Computed values

formula; space group; system; functional; result
trigonal In2NP; P3m1; -; DFT (PBE); lowest q = 0 optical phonon frequency ν_opt (minus sign if imaginary) 60.73 cm⁻¹
CoCl2; -; atomically thin sheet; LAK; highest spin magnetic moment among all atomic sites 2.671 μ_B